DFT results

tetragonal Ge1 N8 Si4 Ti1 [#82] by PET-OMat-S (machine-learned potential) => min. optical phonon freq. at Γ (imag. as negative) 142.4 cm^-1
BaSnS2 [P21/c] by DFT-r2SCAN => m<sub>e</sub>* 0.74 mₑ
trigonal Al3 Ga2 N6 Y1 [#156], +1% biaxial strain in the (11-20) plane by DFT-PBE => (11-20) out-of-plane strain -0.604 %
rhombohedral Ag1 Cs1 F2 [#166] by PBE+D3(BJ) => average volume per atom 20.4 Å³/atom